1. GaI₂(100) slab (space group C2), film thickness 16.5 Å: PBEsol electron affinity (EA) 4.01 eV
2. Ba₂Sn₃O₈(110) slab (space group C2/m), film thickness 17.1 Å: r2SCAN electron affinity (EA) 2.52 eV
3. In2Ga6Se7S, sheet: HSE06 electron affinity (EA) 3.70 eV
4. ordered SnS₁.₂Se₀.₈, N dopant on a S site (site 2 of 3) in a sheet, site fraction 1/12: HSE06 (remark: doubtful) electron affinity (EA) 5.14 eV
5. ordered Rb₀.₈K₀.₂F(100) slab (space group I4/mmm), film thickness 5.9 Å: r2SCAN electron affinity (EA) 0.59 eV
6. CdAlAsSe(11-20) slab (space group R3m), film thickness 8.2 Å: TASK electron affinity (EA) 3.02 eV
7. ordered InSe₀.₂₅S₀.₇₅, 2D sheet: LDA (remark: doubtful) electron affinity (EA) 4.83 eV
8. InGa₂P₂Sb(010) slab (space group Imm2), film thickness 8.2 Å: LDA electron affinity (EA) 4.31 eV
9. GeSb₂Se₂Te₂(10-11) slab (space group R-3m), film thickness 10.6 Å: r2SCAN electron affinity (EA) 4.40 eV
10. YbZn2As2 (space group P-3m1), (11-20) surface, 8.3 Å film: r2SCAN+SOC electron affinity (EA) 3.18 eV
11. Ga₂SnI₆ (space group R3), 2D sheet, 2-layer slab: rVV10 electron affinity (EA) 4.15 eV
12. ordered Cd₀.₆Hg₀.₄Te(100) slab (space group Imm2), film thickness 4.6 Å: PBEsol+D3 electron affinity (EA) 3.38 eV
13. wolframite-type MgMoO4 (space group P2/c), (010) surface, 17.1 Å film: WC electron affinity (EA) 3.86 eV
14. ordered Mg₀.₄Cd₀.₆Te(100) slab (space group Imm2), film thickness 9.2 Å: WC electron affinity (EA) 3.48 eV
15. KInSbH (space group R3m), (11-20) surface, 11.3 Å film: MS-PBEl electron affinity (EA) 2.48 eV
16. AsSeCl (space group P6₃mc), 2D sheet, 2-layer slab: HSE06+D3(BJ) (remark: doubtful) electron affinity (EA) 6.34 eV
17. γ-CsPbI₃(001) slab, film thickness 8.8 Å: HSE12 electron affinity (EA) 2.75 eV
18. 12H-CdI₂ (space group P-3m1), 2D sheet, 2-layer slab: HSE06+D3 electron affinity (EA) 3.61 eV
19. NaO(11-20) slab (space group P6₃/mmc), film thickness 9.2 Å: r2SCAN+D4 electron affinity (EA) 1.23 eV
20. BiAlO₃(100) slab (space group Pnma), film thickness 8.1 Å: HSE06 electron affinity (EA) 2.60 eV
21. hexagonal Gd₂O₃(11-20) slab (space group P-3m1), film thickness 5.6 Å: PBEsol electron affinity (EA) 1.82 eV; vs measured: Gd2O3 (Ia-3): electron affinity = 2.5 eV
22. GaS (space group C2/m), 2D sheet, 3-layer slab: rVV10 electron affinity (EA) 4.29 eV
23. MgZn2F6 (space group P-31m), (10-10) surface, 17.7 Å film: r2SCAN electron affinity (EA) 2.88 eV
24. NaAg₂Cl₃(100) slab (space group I4/mmm), film thickness 3.9 Å: AM05 electron affinity (EA) 3.11 eV
25. CaLaPTe(11-20) slab (space group R3m), film thickness 19.5 Å: mBEEF electron affinity (EA) 3.10 eV
26. UCdO₄(010) slab (space group Cmmm), film thickness 10.6 Å: SOGGA electron affinity (EA) 4.59 eV
27. FrCuO(100) slab (space group Cmcm), film thickness 9.1 Å: HISS+SOC electron affinity (EA) 1.53 eV
28. Ba₃ZnN₂O(110) slab (space group P4/mmm), film thickness 8.6 Å: PBEsol electron affinity (EA) 1.97 eV
29. Ga3AlAs4 (space group P3m1), (11-20) surface, 10.0 Å film: PBEsol electron affinity (EA) 3.99 eV
30. PbHfO₃(110) slab (space group C2/m), film thickness 7.5 Å: PBEsol electron affinity (EA) 2.44 eV
31. Cs₂HOCl(010) slab (space group P2₁/m), film thickness 9.3 Å: PBEsol electron affinity (EA) 1.28 eV
32. ordered Ga₀.₂Al₀.₈P₀.₈As₀.₂(100) slab (space group Imm2), film thickness 7.8 Å: mTASK electron affinity (EA) 3.56 eV